DFT results

We ran MACE-MPA-0 (machine-learned potential) on CdAs4 [P2_1/c] and found that its polycrystalline shear modulus in the Voigt-Reuss-Hill approximation is 15.69 GPa, its Hill-averaged Young's modulus is 42.46 GPa, its ν_VRH is 0.353, its longitudinal acoustic velocity (polycrystalline average) is 3.543 km s⁻¹, its shear sound speed (polycrystalline) is 1.689 km s⁻¹ and its Debye temperature from elastic constants is 193.7 K.
When the (10-10) surface of Ca6NiAs2 [P-62m] (13.6 Å film) is calculated with LDA, the density of states within about 0.2 eV of the Fermi energy is 0.506 states/eV per atom.
When the (001) surface of CaCu2In [Pmma] (7.2 Å film) is calculated with HISS, the work function φ is 3.84 eV.
When a sheet of HfZrSSe3 [Cm] (2 layers) is calculated with HISS (remark: doubtful), the ionization potential (IP) is 6.63 eV.
When a (100) slab of Y2MgBaO5 [Immm] (7.5 Å thick) is calculated with mBEEF, the ionization potential (IP) is 4.39 eV.
We ran LDA on a (001) slab of RhNaF6 [Fm-3m] (4.2 Å thick) and found that its work function φ is 7.63 eV.
When selenium on the silicon site in K2NiF4-type dicalcium silicate [I4/mmm] (1 of 5 replaced) is calculated with r2SCAN+D3(BJ) (remark: doubtful: it includes the strain energy of another functional's geometry), the substitution energy is 9.25 eV.
We ran r2SCAN+rVV10 on Ni3Pd2Mn2Fe [P2/m] (remark: not the ground state) and found that its density of states within about 0.4 eV of the Fermi energy is 0.627 states/eV per atom, its spin polarisation in the vicinity of the Fermi level is -55.55 % and its maximum atom-resolved spin moment is 3.924 μ_B.
When a (100) film of CaFeNiAs2 (about 8 Å thick, with Bi for the outermost As) is calculated with PBEsol, the work function φ is 3.97 eV.
When a (010) slab of Rh2CaB2 [Fddd] (9.2 Å thick) is calculated with r2SCAN+SOC, the surface energy σ is 1.83 J/m2.
When Ge substituting for P (8-fold site) in CsZn4P3 [P4/mmm] (1 in 12) is calculated with MS-B86bl (remark: doubtful: it includes the strain energy of another functional's geometry), the substitution energy is 0.81 eV.
We ran PBEsol on a neutral indium vacancy (site 4 of 4) in In7NP6 [Imm2] (28-atom supercell, elemental reference states) and found that its formation energy E_f is 3.87 eV.
When a (100) thin film of Fe4YGe2 (ca. 7 Å thick) is calculated with AM05, the density of states within about 0.2 eV of the Fermi energy is 0.988 states/eV per atom, the spin polarisation in the vicinity of the Fermi level is -17.81 % and the maximum atom-resolved spin moment is 1.994 μ_B.
We ran r2SCAN on a (101) slab of PtV8 [I4/mmm] (11.4 Å thick) and found that its average nearest-neighbor distance is 2.473 Å, its slab thickness between the outermost nuclei is 10.13 Å and its separation of the closest pair of atoms is 2.355 Å.
We ran DD-r2SCANH on AlGa3TeSe3 [P3m1] and found that its calculated largest energy gap near the Fermi level is 1.680 eV and its calculated energy gap between occupied and unoccupied states is 1.680 eV.
When a (010) slab of Rh6VMg5 [Cmmm] (19.4 Å thick) is calculated with PET-MAD-S 1.6 (machine-learned potential), the surface energy σ is 1.65 J/m2.